According to DFT-PBEsol, ordered In<sub>0.2</sub>Ga<sub>0.2</sub>Al<sub>0.6</sub>Sb in R3m, #160 (-1.5% (0001) biaxial strain) has a theoretical E<sub>gap</sub> of 0.3 eV.
According to DFT-r2SCAN, HfNb<sub>6</sub>C<sub>2</sub>N<sub>5</sub> in Imm2, #44 (under 16 GPa) has a lattice parameter a of 3.102 Å, a length of lattice vector b of 4.358 Å, a cell length c of 21.83 Å, a ρ<sub>calc</sub> of 9.338 g cm⁻³, a ⟨d<sub>NN</sub>⟩ of 2.168 Å and a minimum first-shell distance around C of 2.161 Å.
At the DFT-r2SCAN level, CsBrI6 in R-3m shows an E<sub>form</sub> of -0.7 eV atom⁻¹.
At the PBEsol+SOC level, Mg<sub>2</sub>TiAl in P4/mmm, #123 shows a theoretical E<sub>gap</sub> of 0.0 eV.
At the DFT-r2SCAN level, La<sub>2</sub>Pt<sub>4</sub>InSi<sub>3</sub> in P-4m2, #115 (+1% (001) biaxial strain) shows a lattice parameter a of 4.378 Å, a cell length c of 10.16 Å, a ρ<sub>calc</sub> of 10.72 g cm⁻³, a ⟨d<sub>NN</sub>⟩ of 2.641 Å, a minimum first-shell distance around In of 2.638 Å and a longest In–neighbour distance in the first coordination sphere of 2.638 Å.
At the TM level, Pb<sub>2</sub>RuTaO<sub>6</sub> in P4/mmm, #123 (under 15 GPa) shows an electronic density of states near the Fermi level (within about 0.2 eV) of 0.246 states/eV per atom, a spin polarization ratio near the Fermi energy of -60.23 % and a highest spin moment of any atom of 0.737 μB.
At the optPBE-vdW level, MoCo<sub>4</sub>Al<sub>5</sub> in P4/mmm, #123 (+2.4% (001) biaxial strain) (remark: doubtful) shows an energy relative to the unstrained structure of 10.94 meV atom⁻¹.
According to LDA (VWN), fcc elemental iron in Fm-3m, #225 has an electronic density of states near the Fermi level (within about 0.2 eV) of 1.519 states/eV per atom, a ⟨v<sub>F</sub>⟩ of 2.582 10⁵ m/s, a spin polarization ratio near the Fermi energy of -41.23 % and a highest spin moment of any atom of 2.506 μB. Measurements on it find an ordered moment of 0.7 μB (γ (fcc), for Fe, approximate, metastable γ-Fe at low temperature).
According to GAM, ScCuHf<sub>2</sub>N<sub>4</sub> in Cmcm, #63 has an electron band mass of 0.51 m_e.
At the PET-OMAD-S (machine-learned potential) level, Li2BeSi in F-43m shows a volume per atom of 12 Å^3/atom.
At the DFT (LDA) level, K2SCl4I2 in I4/mmm shows an E<sub>form</sub> of -1.1 eV atom⁻¹.
According to WC, LaCeMn2Al6 in Fm-3m has an electronic density of states near the Fermi level (within about 0.2 eV) of 1.254 states/eV per atom and a highest spin moment of any atom of 0.000 μB.
At the optB88-vdW level, Ta<sub>2</sub>TiSi<sub>3</sub>C<sub>6</sub> in P3m1, #156 shows an electronic density of states near the Fermi level (within about 0.4 eV) of 0.309 states/eV per atom.
At the DFT-r2SCAN level, ordered In<sub>0.5</sub>Ga<sub>0.5</sub>P<sub>0.5</sub>Sb<sub>0.5</sub> in R3m, #160 (+3% uniaxial deformation along [11-20]) shows a mean transverse strain ε<sub>trans</sub> of -0.728 %.
At the rVV10 level, C<sub>4</sub>Br<sub>4</sub>S<sub>3</sub> in P-1, #2 (+0.75% (010) biaxial strain) (remark: doubtful) shows an electron band mass of 1.49 m_e.
At the SCAN level, moly disulfide in C2/m, #12 (remark: doubtful: it includes the strain energy of another functional's geometry) shows an E<sub>form</sub> of -0.8 eV atom⁻¹. In experiments on MoS2 (P63/mmc), the formation enthalpy is -276.1 kJ/mol (single crystal, 298 K).
At the DFT-r2SCAN level, Al<sub>6</sub>N<sub>3</sub>P<sub>2</sub>As in Pmm2, #25 (under 4 GPa) shows an electronic density of states near the Fermi level (within about 0.4 eV) of 0.106 states/eV per atom.
At the MACE-MPA-0 (machine-learned potential) level, Sc<sub>4</sub>PdCo<sub>3</sub> in R-3m, #166 (remark: without LO-TO splitting) shows a highest optical phonon frequency at Γ of 239 cm-1.
At the DFT-HSE06 level, Cs<sub>3</sub>NbO<sub>4</sub> in Imm2, #44 (-0.75% (001) biaxial strain) shows a lattice parameter a of 6.606 Å, a length of lattice vector b of 9.092 Å, a cell length c of 7.104 Å, a ρ<sub>calc</sub> of 4.324 g cm⁻³, a ⟨d<sub>NN</sub>⟩ of 2.213 Å and a minimum first-shell distance around Cs of 2.788 Å.
According to DFT-PBEsol, Sn5Ge10Pb in P3m1 (+2% biaxial strain in the (0001) plane) has a volume per atom of 28 Å^3/atom.
According to DFT-HSE06, Sr2Bi2O2Se3 in C2/m (+3% biaxial strain in the (001) plane) has a longest Sr–neighbour distance in the first coordination sphere of 2.499 Å and a strain along the (001) plane normal of -1.675 %.
At the DFT-PBEsol level, NpSn<sub>3</sub> in P4/mmm, #123 (+1.5% biaxial (100) strain at constant perpendicular cell length) shows a ⟨d<sub>NN</sub>⟩ of 3.248 Å, a minimum first-shell distance around Np of 3.248 Å and a longest Np–neighbour distance in the first coordination sphere of 3.273 Å.
According to r2SCAN+rVV10, Ir<sub>3</sub>Si in I4/mcm, #140 (+1.5% (001) biaxial strain) has a theoretical E<sub>gap</sub> of 0.0 eV.
According to DFT-HSE06, ScAl6GaP8 in P3m1 has a volume per atom of 21 Å^3/atom.